compound, symmetry, method, result
tetragonal Tl2ScLi, P4/mmm, r2SCAN, reflectance at a wavelength of 450 nm 58 %; reflectance at a wavelength of 550 nm 62 %; reflectance at a wavelength of 633 nm 64 %; reflectance at a wavelength of 650 nm 64 %
monoclinic PdIrCa4, C2/c, r2SCAN, shortest Ca–Ir distance 2.88 Å; shortest Ca–Pd distance 2.96 Å
Ag2Pt2O7, Fd-3m, r2SCAN, cell volume per atom 11.6 Å3/atom
tetragonal Ga3Ir4Sc, P4/mmm, r2SCAN, 4p-projected electron count per Ga site in the occupied bands 2.2; DOS-weighted average of E − EF over occupied Ga 4p states -4.90 eV
tetragonal ZrFeSr2O6, P4/mmm, r²SCAN+U, cell volume per atom 12.9 Å3/atom
Ca2Pd4AgSn3, P-4m2, r2SCAN, cell volume per atom 21.7 Å3/atom
MnFe2I8, C2/m, r²SCAN+U+rVV10, net magnetization 0.00 Bohr magnetons per atom
tetragonal Rh5NiFe2, I4/mmm, r2SCAN, μ0M 1.05 T; spin polarization at the Fermi level -10 %
rhombohedral indium triphosphide (InP3), R-3m, r2SCAN, principal EFG component Vzz at the In site 5.90 ×10²¹ V/m²; indium electric field gradient (EFG) asymmetry parameter 0.00; magnitude of the In quadrupole coupling constant 110 MHz; highest In NQR frequency 18.3 MHz; principal EFG component Vzz at the P site -5.07 ×10²¹ V/m²; phosphorus electric field gradient (EFG) asymmetry parameter 0.94
orthorhombic Al2Mg3La, Immm, r2SCAN, Al–Al nearest-neighbor distance 2.53 Å; shortest Mg–Al distance 2.78 Å; shortest La–Al distance 3.30 Å
hexagonal Al2Ni3, P6_3/mmc, r2SCAN, electronic density of states at the Fermi level N(EF) 0.23 per eV per atom
MgTiAu2, Pmmm, r2SCAN, 3d-projected electron count per Ti site in the occupied bands 2.9; DOS-weighted average of E − EF over occupied Ti 3d states -1.84 eV; 5d-projected electron count per Au site in the occupied bands 9.7; DOS-weighted average of E − EF over occupied Au 5d states -5.18 eV